Compound & Case & Functional & Remark & Result \\
\hline
ZrO2 (polar orthorhombic Pca2₁) doped with Al on 6.25% of the cation sublattice and charge-balanced by vacancies on 1.56% of O sites & Zr30Al2O63 SQS (one configuration), (111) film, in-plane strain -1% biaxial, single domain, long axis labelled 1, polarization axis labelled 3 with its sense taken from the fluorite parent & GGA-PBEsol & not checked against measurements & piezoelectric modulus e31 -0.10 C m⁻²; piezoelectric modulus e32 -2.92 C m⁻²; piezoelectric modulus e15 0.19 C m⁻²; piezoelectric modulus e24 1.09 C m⁻² \\
scission of surface-bound CH3C into surface-bound CH3 and a carbon adatom on Ni(111) & - & optB88-vdW//rev-vdW-DF2 & the same calculation in rev-vdW-DF2 missed its lab check & activation energy from the adsorbed reactant 1.96 eV \\
single gas-phase pair of neutral Se and Pd atoms & lowest-lying state found, measured from the free-atom dissociation limit & scalar-relativistic LDA & not checked against measurements & potential energy of interaction with the atoms 0.3 Å apart 9578.6 eV; potential energy of interaction with the atoms 0.4 Å apart 4512.4 eV; potential energy of interaction with the atoms 0.45 Å apart 3224.9 eV; potential energy of interaction with the atoms 0.5 Å apart 2290.8 eV; potential energy of interaction with the atoms 0.6 Å apart 1240.3 eV; potential energy of interaction with the atoms 0.7 Å apart 730.5 eV \\
HfO2, polar orthorhombic phase (Pca21) & (011) film, biaxial strain ε = -2%, uniform switching, tetragonal pathway & GGA-PBEsol & the same calculation in r2SCAN+rVV10 missed its lab check; real films switch at far lower fields & intrinsic coercive field from max. dE/dP along the path, forward switching 18.0 MV/cm; intrinsic Ec from the steepest slope of the path (backward) 17.5 MV/cm \\
In-N hydrolysis step in acidic wet etching of InN (modeled by the InCl2(H2O)-NH2 cluster) with aqueous H3O⁺ & reactants plus 3 explicit H2O, etchant conc. 1 M, hydrolysis route & ωB97M-V/SMD//B3LYP-D4 & this method missed its lab check; the change with temperature is unreliable; the metal has fewer neighbors than in many solids, so may react far more easily than its film; the metal may hold too few waters; ωB97M-V's barriers on metals are below measured ones & ΔG‡ at 80 °C (maximum rise in G from the reactants or any prior minimum) 62.8 kJ/mol; decadic logarithm of the Eyring–Polanyi rate per bond in s⁻¹ at 80 °C with etchant at 1 mol dm⁻³ 3.6; ΔG‡ at 160 °C (maximum rise in G from the reactants or any prior minimum) 63.9 kJ/mol; decadic logarithm of the Eyring–Polanyi rate per bond in s⁻¹ at 160 °C with etchant at 1 mol dm⁻³ 5.2 \\
Al(N(CH3)2)Cl2 adsorbed at the (100) face of RuAl with Al termination & - & rev-vdW-DF2 & this method missed its lab check & adsorption energy ΔE_ads (exothermic negative) -2.90 eV; formation energy relative to Al(s), CH4(g), NH3(g), HCl(g) and H2(g) -3.44 eV \\
the gas-phase dissociative electron attachment e⁻ + MgHCl → MgCl⁻ + H & - & ωB97M-V//ωB97X-D3(BJ) & not checked against measurements & thermochemical threshold at 0 K 1.42 eV \\
H interstitial in amorphous Ga-Zn-O (Ga:Zn = 1:5) & 150-atom cell, configuration 2 & r2SCAN meta-GGA & a learned potential made the glass; not checked against measurements; the RPA puts such levels lower in energy & depth of the (+1/-1) level below the conduction band edge with each charge state at its most stable site and only the hydride counted at -1 -0.57 eV; CTL (+1/-1) depth from the CBM, most stable site at each charge -0.57 eV \\